DFT results

PBEsol+DMFT run on MgLa3Ru (Pm-3m) finished: maximum dynamically screened moment of a d shell in the paramagnetic state = 0.057 μB, largest equal-time local magnetic moment of any d shell = 1.446 μB, quasiparticle mass enhancement factor m*/m_b = 1.013